Simulation summary

Ge5S12Sr2 (P1)
functional: r2SCAN
calculated electronic band gap: 1.7 eV

CO2 (I-42d)
functional: HSE06
calculated electronic band gap: 10.1 eV